First-principles data

formula & symmetry & case & method & ionization potential [eV] \\
\hline
BaO$_{3}$ & Aea2, #41 & (010) slab, 10.7 Å thick & optB88-vdW & 4.74 \\